DFT results

crystal  space group  theory  hole mass (harmonic mean over directions) [m_e]
In₂ZnHfN₄  #6  DFT (r2SCAN)  0.429